Computed values

ZnSnO3 (space group Pnma) | MACE-MPA-0 (machine-learned potential) | E_f -1.6 eV/atom